First-principles data

LAK on r2SCAN geometries predicts that an O atom (bonded to 2 Ga and 1 Zn at 1.82 to 1.99 Å) in a-Ga-Zn-O (cation ratio Ga:Zn = 5:1) (defect-free, quenched sample 5) (remark: such values missed their lab check; a learned potential made the glass) has a quadrupole coupling C_Q of ¹⁷O of 5.25 MHz.
LAK on r2SCAN geometries gives an O atom (bonded to 2 In and 2 Ga; to 2 In and 1 Ga without the defect; 3.30 Å from the defect) at an O vacancy (charge 0; the missing O was bonded to 1 In and 2 Ga; nearest metals Ga at 1.4 Å, In at 1.9 Å, Ga at 2.2 Å, In at 3.6 Å and Ga at 3.7 Å) in a-In-Ga-O (cation ratio In:Ga = 1:1) (remark: such values missed their lab check; a learned potential made the glass) a quadrupole coupling C_Q of ¹⁷O of 4.40 MHz.